Simulation summary

* SrTiO3 with an amorphous structure, reaction Sr-O + NH3 → Sr-NH2 + H-O of one molecule with one Sr-O bond, at one 2.61 Å bond picked for a low product, with the attacked Sr bonded to 8 O, and the leaving O to 1 Ti and 3 Sr at angles of 87°, 104° and 159° to the bond, with the molecule beside it, before it reacts: r²SCAN+rVV10 (remark: a learned potential made the glass; other bonds change too) Sr–O distance (attacked atom to leaving atom) 2.66 Å, Sr···N separation of the attacked centre and the guest molecule's N 2.93 Å, distance between the attacking molecule's nitrogen and the transferring hydrogen 1.04 Å, distance of the transferred hydrogen atom from the leaving oxygen atom 1.80 Å